Cs₄AgAu₃O₄ in Fmm2 was studied in r²SCAN+rVV10, where its atomic volume equals 26.1 Å³/atom.

GaAlN₂ in P3m1 was studied in RPBE, where its atomic volume equals 11.4 Å³/atom.